First-principles data

r2SCAN+rVV10 run on PmPrSe₄Tl₂ (P2/m, no. 10) finished: me* along a = 0.53 m_e, electron mass parallel to the b-axis = 0.61 m_e, electron effective mass perpendicular to the ab plane = 4.0 m_e
r2SCAN run on H₆HfK₂ (P6̄2m, no. 189) finished: mn* parallel to the (001) plane = 3.0 m_e, conduction-band effective mass along c = 1.2 m_e
r2SCAN+rVV10 run on Cl₆ErK₂Na (P2₁/c, no. 14) finished: electron mass parallel to the b-axis = 6.0 m_e, me* (16° from [001]) = 11 m_e, effective mass of electrons at an angle of 16° to the normal of the (100) plane = 20 m_e
r2SCAN+rVV10 run on C₁₂H₁₀BrN₃O₂S (P1̄, no. 2) finished: me* at 26° from [11̄1̄] = 1.8 m_e, me* at 10° from [111] = 5.8 m_e, electron effective mass me* (21° off the b-axis) = 24 m_e
r2SCAN run on Fr3PdH5 (P4/mbm) finished: mn* parallel to the (001) plane = 0.92 m_e, conduction-band effective mass along c = 0.68 m_e
r2SCAN run on K3Tl3OsO8 (C2/m) finished: electron mass parallel to the b-axis = 0.77 m_e, conduction-band effective mass along c = 3.2 m_e, electron effective mass perpendicular to the bc plane = 35 m_e
r2SCAN+rVV10 run on F₂H₂Sn (P2₁, no. 4) finished: me* at 4° from [101] = 0.44 m_e, electron mass parallel to the b-axis = 0.85 m_e, me* at 4° from [101̄] = 1.1 m_e
r2SCAN+U run on Ba4MnRuO8 (Cmmm) finished: conduction-band effective mass along c = 0.40 m_e, me* along a = 0.40 m_e
r2SCAN run on F₆PtSr (R3̄, no. 148) finished: mn* parallel to the (001) plane = 4.8 m_e, conduction-band effective mass along c = 5.2 m_e
r2SCAN+rVV10 run on InMgSe₃Y (Cmcm, no. 63) finished: electron mass parallel to the b-axis = 0.52 m_e, me* along a = 0.59 m_e, conduction-band effective mass along c = 0.68 m_e
r2SCAN run on B₄Bi₄O₁₄ (P1̄, no. 2) finished: conduction-band effective mass along c = 3.6 m_e, effective mass of electrons at an angle of 4° to the normal of the (100) plane = 29 m_e
r2SCAN run on BaF₅In (C2/c, no. 15) finished: conduction-band effective mass along c = 0.61 m_e, electron effective mass perpendicular to the bc plane = 0.64 m_e, electron mass parallel to the b-axis = 0.69 m_e